DFT results

RPBE ΔSCF on r2SCAN+rVV10 geometries run on pristine iridium (111) substrate, surface Ir atom (bonded to 9 Ir, and to N of the adsorbate; 0.1 Å above the adsorbate-free surface's top heavy atom) beside reacted SiH2(NEt2)2 (split into C8H20N2Si (on Ir) and 2 × H (on Ir)), surface coverage 0.63 nm⁻² (remark: its lab check passed, but had no case like this; other products may be lower) finished: Ir 4f7/2 core-level binding energy (CLBE, Fermi-level reference, aligned to one measured peak) = 60.64 eV, binding energy offset of the iridium 4f7/2 photoemission peak from the substrate's own peak = -0.17 eV